DFT results

- VPd intermetallic [P4/nmm, No. 129]: HISS DOS near EF (about ±0.2 eV) 0.674 states/eV per atom